Formula; System; Method; Strain energy Es [meV atom⁻¹]; σ (uniaxial, tension positive) [GPa]
B1 GaN; under uniaxial strain of +2% in the [001] direction, other dimensions fixed; PBEsol; 3.734; 6.332